First-principles data

- MnCoPtNi (Imma, no. 74), (001) biaxial strain, ε = -3%: DFT-PBEsol (remark: doubtful) D(E) averaged from about 0.2 eV below to about 0.2 eV above EF 1.223 states/eV per atom, spin polarization P close to the Fermi level 4.29 %, average in-plane stress (tensile positive) -14.58 GPa
- Fe2PtNi (R-3m, no. 166): DFT (r2SCAN) D(E) averaged from about 0.2 eV below to about 0.2 eV above EF 0.873 states/eV per atom, mean Fermi velocity ⟨vF⟩ 3.667 10⁵ m/s, spin polarization P close to the Fermi level -66.48 %, largest atomic spin magnetic moment 2.991 μ_B
- Li4BaMgSi2 (Pmm2, no. 25), (100) biaxial strain, ε = -2.4%: DFT (r2SCAN) (remark: doubtful) D(E) averaged from about 0.2 eV below to about 0.2 eV above EF 0.101 states/eV per atom
- Zr2AlN MAX phase, +2.4% equibiaxial strain in (0001), other strain components zero: DFT-PBE D(E) averaged from about 0.2 eV below to about 0.2 eV above EF 0.403 states/eV per atom, strain energy per atom 19.37 meV atom⁻¹, average in-plane stress (tensile positive) 7.370 GPa
- Zr3TiSi4 (Pm, no. 6): optB86b-vdW D(E) averaged from about 0.2 eV below to about 0.2 eV above EF 0.293 states/eV per atom
- WMoN2 (P-3m1, no. 164): rSCAN D(E) averaged from about 0.2 eV below to about 0.2 eV above EF 0.422 states/eV per atom, mean Fermi velocity ⟨vF⟩ 7.609 10⁵ m/s
- ScSr2VO6 (P4/mmm): DFT (r2SCAN) D(E) averaged from about 0.2 eV below to about 0.2 eV above EF 0.110 states/eV per atom
- 6R-CaSi2 (R-3m): revPBE D(E) averaged from about 0.2 eV below to about 0.2 eV above EF 0.167 states/eV per atom
- GaBNSb (P3m1, no. 156), sheared by +1.8% between the [11-20] and [1-100] axes: DFT-PBE D(E) averaged from about 0.2 eV below to about 0.2 eV above EF 0.132 states/eV per atom
- CoNi3Si4 (Pm, no. 6), under 12 GPa pressure: TPSS D(E) averaged from about 0.2 eV below to about 0.2 eV above EF 0.279 states/eV per atom
- C40 niobium disilicide (P6422, no. 181): DFT-PBEsol D(E) averaged from about 0.2 eV below to about 0.2 eV above EF 0.391 states/eV per atom
- RuNiGaAl (P4mm, no. 99): DFT-PBEsol D(E) averaged from about 0.2 eV below to about 0.2 eV above EF 0.349 states/eV per atom, mean Fermi velocity ⟨vF⟩ 5.286 10⁵ m/s